Calculated properties

Formula, Space group, Theory, Result
Pd2BiTe, "P-6m2, hexagonal", MACE-MPA-0 (machine-learned potential), formation energy from the elements -0.4 eV per atom
Li2ThAs2, "P-3m1, trigonal", GGA-PBEsol, Debye temperature (elastic) 287.5 K